## amorphous InGaZnO4 (cooled at 3 K/ps), O atom (bonded to 1 In and 2 Ga; 2.58 Å from the defect) at an O vacancy holding two H (charge +2; as one H on metal and a hydroxyl; the missing O was bonded to 3 In and 1 Zn; nearest metals In at 2.1 Å, In at 2.1 Å, In at 2.6 Å, Zn at 2.7 Å and Ga at 3.2 Å)
r²SCAN results
remark: not checked against measurements; a learned potential made the glass; without the cell's charged background, about 0.2 eV higher per unit of positive charge; with the core hole its sign may differ
ΔEB(O 1s, initial state) with respect to the pristine-film O average: -0.29 eV
change in the atom's initial-state O 1s binding energy on introducing the defect: 0.11 eV

## a-InGaO (In:Ga = 3:1), O atom (neighbours Ga at 1.82 Å (which has 4 O), In at 2.08 Å (5 O), In at 2.13 Å (5 O); 2.39 Å from the defect) at an O vacancy (charge +2; the missing O was bonded to 4 In; nearest metals In at 2.4 Å, In at 2.5 Å, In at 2.6 Å, In at 3.1 Å and In at 3.2 Å)
r²SCAN results
remark: not checked against measurements; a learned potential made the glass; includes a lasting rearrangement of the glass; without the cell's charged background, about 0.2 eV higher per unit of positive charge; with the core hole its sign may differ
ΔEB(O 1s, initial state) with respect to the pristine-film O average: 0.26 eV
change in the atom's initial-state O 1s binding energy on introducing the defect: 0.43 eV